- GaKGe [P6₃/mmc, hexagonal]: GGA-PBEsol elastic tensor component C33 41.70 GPa, elastic tensor component C44 12.32 GPa, νH 0.204, longitudinal wave speed cL in a polycrystal 4.200 km/s, polycrystalline transverse sound velocity 2.561 km/s, Debye temperature from elastic wave velocities 279.0 K
- Al₂Ga₃P₃Sb₂ [R3m, rhombohedral]: GGA-PBEsol elastic tensor component C33 139.8 GPa, elastic tensor component C44 33.60 GPa, νH 0.265, empirical-model Hv 5.672 GPa, longitudinal wave speed cL in a polycrystal 5.262 km/s, polycrystalline transverse sound velocity 2.976 km/s
- HfTiNbN3 [I4mm]: GGA-PBEsol elastic tensor component C33 552.2 GPa, elastic tensor component C44 116.0 GPa, νH 0.262, longitudinal wave speed cL in a polycrystal 7.269 km/s, polycrystalline transverse sound velocity 4.129 km/s, Debye temperature from elastic wave velocities 623.5 K
- GaZn₂LaMg [I-4m2, tetragonal]: GGA-PBEsol elastic tensor component C33 100.7 GPa, elastic tensor component C44 49.31 GPa, polarization-averaged intraband plasma energy 4.345 eV, ab-plane unscreened plasma frequency 4.297 eV, Drude plasma frequency for light polarized along c 4.439 eV, direction-averaged resistivity scaling figure of merit (ρ0λ) 14.72 10⁻¹⁶ Ω m²
- Sc4S [R-3m]: GGA-PBEsol elastic tensor component C33 131.6 GPa, elastic tensor component C44 23.93 GPa, νH 0.295, longitudinal wave speed cL in a polycrystal 5.725 km/s, polycrystalline transverse sound velocity 3.086 km/s, Debye temperature from elastic wave velocities 366.9 K
- AlIn₄P₂As₃ [R3m, rhombohedral]: GGA-PBEsol elastic tensor component C33 118.7 GPa, elastic tensor component C44 27.13 GPa, νH 0.288, empirical-model Hv 4.673 GPa, longitudinal wave speed cL in a polycrystal 4.584 km/s, polycrystalline transverse sound velocity 2.501 km/s
- Al₂CuTi₃ [P4/mmm, tetragonal]: GGA-PBEsol elastic tensor component C33 169.6 GPa, elastic tensor component C44 111.5 GPa, polarization-averaged intraband plasma energy 3.674 eV, ab-plane unscreened plasma frequency 3.916 eV, Drude plasma frequency for light polarized along c 3.134 eV, direction-averaged resistivity scaling figure of merit (ρ0λ) 12.19 10⁻¹⁶ Ω m²
- ZrNiSi4 [R-3m]: r²SCAN elastic tensor component C33 295.8 GPa, elastic tensor component C44 94.63 GPa, νH 0.263, longitudinal wave speed cL in a polycrystal 7.238 km/s, polycrystalline transverse sound velocity 4.104 km/s, Debye temperature from elastic wave velocities 543.6 K
- LaAl₂SiSn [P3m1, trigonal]: GGA-PBEsol elastic tensor component C33 104.2 GPa, elastic tensor component C44 33.63 GPa, polarization-averaged intraband plasma energy 3.993 eV, ab-plane unscreened plasma frequency 4.729 eV, Drude plasma frequency for light polarized along c 1.763 eV, direction-averaged resistivity scaling figure of merit (ρ0λ) 19.22 10⁻¹⁶ Ω m²
- Ru₂LaGeAs [I4mm, tetragonal]: GGA-PBEsol elastic tensor component C33 185.2 GPa, elastic tensor component C44 74.97 GPa, polarization-averaged intraband plasma energy 3.956 eV, ab-plane unscreened plasma frequency 3.033 eV, Drude plasma frequency for light polarized along c 5.344 eV, direction-averaged resistivity scaling figure of merit (ρ0λ) 16.09 10⁻¹⁶ Ω m²
- CdSiF6 [R-3]: GGA-PBEsol elastic tensor component C33 65.04 GPa, elastic tensor component C44 36.45 GPa, νH 0.138, longitudinal wave speed cL in a polycrystal 3.483 km/s, polycrystalline transverse sound velocity 2.257 km/s, Debye temperature from elastic wave velocities 316.1 K
- YLiOS [P4/nmm, tetragonal]: GGA-PBEsol elastic tensor component C33 111.9 GPa, elastic tensor component C44 23.85 GPa, νH 0.276, longitudinal wave speed cL in a polycrystal 5.758 km/s, polycrystalline transverse sound velocity 3.204 km/s, Debye temperature from elastic wave velocities 428.6 K
- Au3SbSe4 [I-42m]: GGA-PBEsol elastic tensor component C33 72.66 GPa, elastic tensor component C44 17.30 GPa, νH 0.422, longitudinal wave speed cL in a polycrystal 3.187 km/s, polycrystalline transverse sound velocity 1.169 km/s, Debye temperature from elastic wave velocities 132.7 K
- Ir2Ga3 [P-3m1]: HSE elastic tensor component C33 332.4 GPa, elastic tensor component C44 47.33 GPa, νH 0.354, longitudinal wave speed cL in a polycrystal 4.644 km/s, polycrystalline transverse sound velocity 2.209 km/s, Debye temperature from elastic wave velocities 295.4 K
- Mg4IrPtIn2 [P-6m2]: GGA-PBEsol elastic tensor component C33 146.4 GPa, elastic tensor component C44 24.15 GPa, νH 0.346, longitudinal wave speed cL in a polycrystal 4.166 km/s, polycrystalline transverse sound velocity 2.022 km/s, Debye temperature from elastic wave velocities 252.6 K
- ZrSiO₄ [P6₃mc, hexagonal]: GGA-PBEsol elastic tensor component C33 139.5 GPa, elastic tensor component C44 17.59 GPa, νH 0.412, longitudinal wave speed cL in a polycrystal 7.871 km/s, polycrystalline transverse sound velocity 3.047 km/s, Debye temperature from elastic wave velocities 359.5 K; vs lab value: ZrSiO4 (metamict zircon): transverse speed of sound 4.086 km/s (298 K, metamict, Hill average of single-crystal constants, ultrasonic pulse); ZrSiO4 (zircon, I41/amd): Poisson's ratio 0.25 (298 K), Debye temperature 725 K (from elastic constants set iii); ZrSiO4 (zircon, metamict): longitudinal speed of sound 8.308 km/s (single crystal, 298 K, metamict (radiation-damaged), Hill average from single-crystal elastic constants, ultrasonic pulse)
- NbTaN [P31m, trigonal]: GGA-PBEsol elastic tensor component C33 472.0 GPa, elastic tensor component C44 162.8 GPa, νH 0.285, longitudinal wave speed cL in a polycrystal 6.321 km/s, polycrystalline transverse sound velocity 3.466 km/s, Debye temperature from elastic wave velocities 487.4 K
- MoW₂Ta₂N₅ [P3m1, trigonal]: GGA-PBEsol elastic tensor component C33 766.9 GPa, elastic tensor component C44 155.7 GPa, νH 0.272, longitudinal wave speed cL in a polycrystal 6.692 km/s, polycrystalline transverse sound velocity 3.744 km/s, Debye temperature from elastic wave velocities 571.0 K
- Mg3Ga2O6 [R3m]: GGA-PBEsol elastic tensor component C33 244.9 GPa, elastic tensor component C44 49.15 GPa, νH 0.358, longitudinal wave speed cL in a polycrystal 7.148 km/s, polycrystalline transverse sound velocity 3.365 km/s, Debye temperature from elastic wave velocities 505.2 K
- MgScIrPt [P4mm]: GGA-PBEsol elastic tensor component C33 244.1 GPa, elastic tensor component C44 80.58 GPa, polarization-averaged intraband plasma energy 3.327 eV, ab-plane unscreened plasma frequency 2.984 eV, Drude plasma frequency for light polarized along c 3.924 eV, direction-averaged resistivity scaling figure of merit (ρ0λ) 27.10 10⁻¹⁶ Ω m²
- Al₂BP₃ [I-4m2, tetragonal]: GGA-PBEsol elastic tensor component C33 197.0 GPa, elastic tensor component C44 67.83 GPa, νH 0.263, empirical-model Hv 8.809 GPa, longitudinal wave speed cL in a polycrystal 8.474 km/s, polycrystalline transverse sound velocity 4.804 km/s
- CaInSiH [P3m1]: GGA-PBEsol elastic tensor component C33 56.48 GPa, elastic tensor component C44 31.16 GPa, νH 0.225, longitudinal wave speed cL in a polycrystal 4.849 km/s, polycrystalline transverse sound velocity 2.887 km/s, Debye temperature from elastic wave velocities 355.9 K
- AlSc₂K₃Sb₃H₃ [R3, rhombohedral]: GGA-PBEsol elastic tensor component C33 17.60 GPa, elastic tensor component C44 10.49 GPa, νH 0.334, longitudinal wave speed cL in a polycrystal 3.197 km/s, polycrystalline transverse sound velocity 1.597 km/s, Debye temperature from elastic wave velocities 177.1 K
- NbTiN [P4/nmm, tetragonal]: HSE elastic tensor component C33 399.1 GPa, elastic tensor component C44 89.25 GPa, νH 0.314, longitudinal wave speed cL in a polycrystal 7.441 km/s, polycrystalline transverse sound velocity 3.874 km/s, Debye temperature from elastic wave velocities 554.9 K